Simulation summary

r2SCAN+rVV10 predicts that the band of the bend of CH bonded to two C and Ru (the 3rd highest in wavenumber of 7 such; one mode per cell) at the reacting site after the step RuCp2 → C10H9Ru* + H* (RuCp2 dissociates at a C-H bond of a ring) on p(2×2)-O on Ir(111) at a quarter monolayer in fcc hollows (1.0 nm² cell) (remark: such values missed their lab check in r2SCAN+rVV10; the product may have lower forms) has a harmonic wavenumber of 1265 cm-1 and a harmonic wavenumber with D in place of H of 993 cm-1.
DD-r2SCAN gives oxygen on a lattice site (O(C)) in diamond (carbon) (net spin 1 μB at charge -1 and 0 μB at charge -2) a mass-weighted displacement ΔQ between the charge states (-1/-2) of 0.58 amu^½ Å and a largest displacement of an atom between the charge states (-1/-2) of 0.13 Å.
HSE06 predicts that near-interface N_O in an a-Al2O3/a-InGaZn4O7 stack (1.0 Å into the amorphous InGaZn4O7 from interface 1, at a site bonded to 1 Al + 2 Ga + 1 Zn) (remark: one site in one model; a metastable level; the glass itself may hold the carrier; includes a wider rearrangement of the stack; this method missed its lab check) has a transition level above valence band of amorphous InGaZn4O7 (+3/+2) of 0.94 eV, a transition level below conduction band of amorphous InGaZn4O7 (+3/+2) of 1.53 eV, a transition level above valence band of amorphous Al2O3 (+3/+2) of 0.77 eV, a transition level below conduction band of amorphous Al2O3 (+3/+2) of 4.67 eV, a transition level above valence band of amorphous InGaZn4O7 (+2/+1) of 1.54 eV and a transition level below conduction band of amorphous InGaZn4O7 (+2/+1) of 0.93 eV.
PBEsol on r2SCAN geometries predicts that Fe migration by the vacancy mechanism in WSi2 (I4/mmm) (on W's site, paired with a vacancy of W, rich limits set by the pure elements or spontaneous vacancies, ignoring other compounds) (remark: the same calculation in r2SCAN missed its lab check; may not be converged with the cell's size; an upper bound; diffusion in real samples may be far faster) has an activation energy of diffusion with equilibrium vacancies (W-rich) of 9.78 eV and an activation energy of diffusion with equilibrium vacancies (Si-rich) of 8.44 eV.
r2SCAN+rVV10 predicts that C2H4 on hydroxylated m-HfO2(-111) (2.3 terminal OH, 2.3 bridging OH, 2.3 H2O per nm²) (coverage 0.76 per nm², intact) (remark: not checked against measurements) has an adsorption energy (negative if bound) of -0.46 eV.
HSE06 gives the yttrium–hydrogen complex (Y(Hf)–H(i)) in zircon-type hafnium(IV) silicate (in its lowest form at each charge) (remark: the pair may not be bound; not checked against measurements) a lowest principal value of the elastic dipole (positive if it expands the crystal) (charge -2, Fermi level at the valence band top) of 11.3 eV, a middle principal value of the elastic dipole (positive if it expands the crystal) (charge -2, Fermi level at the valence band top) of 18.3 eV and a highest principal value of the elastic dipole (positive if it expands the crystal) (charge -2, Fermi level at the valence band top) of 26.2 eV.
r2SCAN+rVV10 gives monolayer HfS2 on a polar monolayer of CuGaP2Se6 (√3×√3 on 1×1 cells, rotated by 30°, the polar layer strained to fit, the polar layer's dipole away from HfS2, which lies on its side without the Cu) (remark: not checked against measurements) a calculated band gap of 0.84 eV.
PBEsol predicts that antipolar orthorhombic (Pbca) Hf0.5Zr0.5O2 with N on 1.56% of the anion sites and F on 1.56% of the anion sites (stress-free, one quasi-random Hf16Zr16O62NF cell) (remark: not checked against measurements) has an energy relative to the polar Pca21 phase of -13.4 meV per formula unit.
r2SCAN on PBEsol geometries predicts that chemical (antisite) disorder in trinickel aluminide (Ni3Al) (Pm-3m) (long-range order parameter 0.49, where 1 is ordered and 0 random, begun with parallel moments) (remark: any ferromagnetism of this host is weak, and may not be real; this functional tends to overestimate metals' moments) has a density of states at the Fermi level of 0.79 states/(eV atom) and an energy above the perfect crystal of 0.101 eV/atom.
PBEsol on HSE06 geometries gives the silicon–vacancy complex (Si(Ge)–v(Ge)) in argutite (germanium(IV) oxide) (charge -2, spin 1, about C1 symmetry, nucleus: Si with 6 O at 1.76 to 1.81 Å, part of the defect, 5.4 Å from the atom with the most spin) a net spin on the atom (in its Voronoi cell) of -0.008 electrons.
HSE06 gives interstitial hydrogen near the interface between GeO2 and Ge(111) (5.8 Å into the amorphous GeO2 from interface 1, bonded to 1 O at charge +1, bonded to 1 O at charge -1) (remark: one site in one model; includes a wider rearrangement of the stack; the H stays a proton, with its electrons on the stack's own atoms; its depth differs with its charge; this method missed its lab check) an effective correlation energy U (charge 0) of -0.86 eV.
r2SCAN on HSE06 geometries gives B on Ga's site next to interstitial Ga in wurtzite GaN (P63mc) (charge 0, spin 1/2, about Cs symmetry, nucleus: N with 4 Ga at 1.94 to 1.95 Å, 3.74 Å from the atom with the most spin, mean of 2 alike) a quadrupole coupling eQVzz/h of ¹⁴N of 0.46 MHz and a net spin on the atom (in its Voronoi cell) of 0.029 electrons.
r2SCAN gives Zn2SnO4 (P4122) with Ce on 12.5% of the Zn sites (3.1×10²¹ cm⁻³) (periodic array of neutral dopants, site beside 4 O, at the undoped r2SCAN lattice, no spin-orbit coupling) (remark: the same calculation in HSE06 missed its lab check) an optical effective mass along c (undoped host with as many electrons in rigid bands) of 0.580 m_e and an optical effective mass perpendicular to c (undoped host with as many electrons in rigid bands) of 0.596 m_e.
r2SCAN+rVV10 with HSE06 band edges gives beryllium at the magnesium position (Be(Mg)) in ordered Mg0.75Cd0.25Te (P-43m) (an ordered alloy) an only stable charge of 0.00 e.
optB88-vdW//rev-vdW-DF2 gives cyclo[C(CH2CH3)(SiI3)CHCHCHCH] adsorbed on Co/Si-terminated CoSi2(110) (remark: the same calculation in rev-vdW-DF2 missed its lab check) an adsorption energy (negative if bound) of -1.34 eV and a formation energy (against CH4(g), SiH4(g), HI(g) and H2(g)) of 3.56 eV.
harmonic transition-state theory on optB88-vdW//rev-vdW-DF2 predicts that the reaction Ru(CH2CHCHCH2)(PhEt)* → Ru(PhEt)* + CH2CHCHCH2* on Ru(0001) precovered with 7.5 NH per nm² (1.59 nm² cell, PhEt: ethylbenzene) (remark: the same calculation in rev-vdW-DF2 missed its lab check on clean surfaces' barriers; an adsorbate's ring lies on the surface, and has nearly left its metal; the layer has a lower arrangement that the search missed; the barrier may be far too high, as the path may not begin at the reactant's lowest pose; a lower path may have been missed; only an estimate, as no saddle converged; may be too fast, as any rise to the separated fragments isn't counted) has a log10 of the forward rate constant in s⁻¹ (200 °C) of -1.4, a log10 of the forward rate constant in s⁻¹ (300 °C) of 1.7 and a log10 of the forward rate constant in s⁻¹ (400 °C) of 3.9.